formula  case  method  remark  result
CO on CoSi2(110) with mixed Co/Si termination  1.21 nm² cell  rev-vdW-DF2  not checked against measurements; the surface itself rearranges; a forced packing, past saturation  adsorption energy per adsorbate averaged over the adlayer, 13.2 per square nanometre, negative if bound -0.77 eV
an adlayer of CH3 on Si-terminated Mo5Si3(110)  1.01 nm² cell  rev-vdW-DF2  not checked against measurements  adsorption energy per adsorbate averaged over the adlayer, 1.0 per square nanometre, negative if bound -2.36 eV; adsorption energy per adsorbate averaged over the adlayer, 3.0 per square nanometre, negative if bound -2.36 eV; adsorption energy per adsorbate averaged over the adlayer, 6.0 per square nanometre, negative if bound -2.34 eV; adsorption energy per adsorbate averaged over the adlayer, 7.0 per square nanometre, negative if bound -2.28 eV; adsorption energy per adsorbate averaged over the adlayer, 9.0 per square nanometre, negative if bound -2.15 eV; adsorption energy per adsorbate averaged over the adlayer, 9.9 per square nanometre, negative if bound -2.01 eV
adlayer of cymene on Ru(10-11)  1.59 nm² cell, cymene: p-cymene  rev-vdW-DF2  not checked against measurements; a forced packing, past saturation  adsorption energy per adsorbate averaged over the adlayer, 2.5 per square nanometre, negative if bound -1.82 eV
Rh(111) with a 1,5-cyclooctadiene adlayer  1.01 nm² cell, cod: 1,5-cyclooctadiene  RPBE//rev-vdW-DF2  not checked against measurements; at best metastable in rev-vdW-DF2; a forced packing, past saturation  adsorption energy per adsorbate averaged over the adlayer, 5.0 per square nanometre, negative if bound 3.89 eV